Calculated properties

The band of the umbrella of SiH3 bonded to Si (2 modes per cell) at the reacting site after the step Si2H6(g) → SiH3* + SiH3* (at two neighbouring top atoms (bare Si and bare Si)) on otherwise hydrogen-covered silicon (111) face (supercell cross-section 1.2 nm²) was studied in r²SCAN+rVV10 (remark: not checked against measurements; the product may have lower forms), where its IR intensity per cell with the field normal to the surface equals 180 km/mol.

A surface F atom (bonded to Hf; 0.4 Å below the adsorbate-free surface's top heavy atom) beside intact adsorbed N2H4 on fluorinated (1̄11) surface of monoclinic HfO₂ with 18.3 F atoms per nm² (areal coverage of 0.76 per square nanometer) was studied in HSE06 ΔSCF on r²SCAN+rVV10 geometries (remark: its lab check passed, but had no case like this; the surface is metastable, as it has a lower form; a bond of the surface opens), where its F 1s binding energy (referenced to the vacuum level of the adsorbate-free surface, calibrated to one measured line) equals 691.17 eV.

The H interstitial complexed with a Zr-for-Si substitution in α-quartz SiO₂ (total magnetization (μB): 1 for q = 0, 0 for q = -1, metastable minimum for q = -1) was studied in HISS (remark: one charge is never the lowest (negative U); one vibration describes it poorly; such values missed their lab check), where its S_HR in charge state 0, from the geometry of charge state -1 equals 68, its effective vibrational energy ħΩ of the charge 0 state along the 0/-1 configuration coordinate equals 44 meV, its S_HR in charge state -1, from the geometry of charge state 0 equals 68, its effective vibrational energy ħΩ of the charge -1 state along the 0/-1 configuration coordinate equals 41 meV and its luminescence band width at 0 K for capture of a hole by the defect with charge -1 equals 0.54 eV.

Within DFT-HSE06, an O monovacancy complexed with a Ca-for-Ga substitution in beta-Ga₂O₃ (C2/m) (charge +3, spin 1, on the Ga site with 4 O at a mean 1.84 Å and the O site with 3 Ga at a mean 1.91 Å, about C1 symmetry, nucleus: O with 2 Ga at 1.91 to 2.07 Å and 1 Ca at 2.37 Å, with the most spin, mean of 2 alike) is found to have a smallest-magnitude principal value of the ¹⁷O hyperfine tensor of 33.8 MHz, an intermediate-magnitude principal value of the ¹⁷O hyperfine tensor of 34.7 MHz, a principal component of A(¹⁷O) with the largest absolute value of -155 MHz and a core-polarization contribution to the ¹⁷O isotropic hyperfine coupling constant of 54.0 MHz.